| Formula | Method | Remark | Result |
|---|---|---|---|
| amorphous Si₀.₅Al₀.₃₂Y₀.₁₈O₀.₇₅₁N₀.₆₆₆ | r2SCAN | a learned potential made the glass | static relative permittivity 10.2 |
| amorphous Ge46Te41Se13 | r2SCAN+rVV10 | a learned potential made the glass | mass density (ρ) 5.298 g/cm³; elastic modulus 25.9 GPa; mean coordination number (MCN) 2.93; average bond length d_avg 2.661 Å; formation energy E_f 0.0136 eV/atom |
| amorphous 64.1SnO₂-27.2ZnO-4.9In₂O₃-3.8Ga₂O₃ (mol%) | r2SCAN | a learned potential made the glass | static relative permittivity 15.2 |
| amorphous 88.4SiO₂-5.3Al₂O₃-6.3MgO (mol%) | r2SCAN | a learned potential made the glass | static relative permittivity 4.15 |
| amorphous 33.3Y₂O₃-38.7SiO₂-28ZrO₂ (mol%) | r2SCAN | a learned potential made the glass | static relative permittivity 14.8 |
| amorphous Si₂₅Ag₆Se₆₉ | r2SCAN with HSE06's shift | a learned potential made the glass | index of refraction at 1550 nm 2.492 |
| amorphous 82.6HfO₂-8.7Al₂O₃-8.7TiO₂ (mol%) | r2SCAN | a learned potential made the glass | static relative permittivity 18.0 |
| amorphous Ni70Si23B7 | r2SCAN | a learned potential made the glass | mass density (ρ) 7.624 g/cm³; mean coordination number (MCN) 11.8; average bond length d_avg 2.440 Å; formation energy E_f -0.319 eV/atom |
| amorphous Si₀.₄₆Sr₀.₂₇Zr₀.₂Al₀.₀₇O₀.₈₃N₀.₅₇₇ | r2SCAN | a learned potential made the glass | static relative permittivity 12.7 |
| amorphous In91Hf9 oxide | r2SCAN | a learned potential made the glass | static relative permittivity 17.6 |
| amorphous 83.7SiO₂-16.3K₂O (mol%) | r2SCAN with HSE06's shift | a learned potential made the glass | calculated band gap energy by the Tauc method 6.36 eV; index of refraction at 633 nm 1.472 |
| amorphous Si₈₈H₁₂ (mass density 2.281 g cm⁻³) | r2SCAN+rVV10 | a learned potential made the glass | elastic modulus 105 GPa; mean coordination number (MCN) 4.02; average bond length d_avg 2.341 Å; formation energy E_f 0.248 eV/atom; hydrostatic pressure P 2.3 GPa |